[PW91] AlInGa6As8 in No. 121 (remark: doubtful: it includes the strain energy of another functional's geometry): enthalpy of mixing ΔH_mix from the P-4m2 end members InGa3As4 and AlGa3As4 = -0.280 meV/atom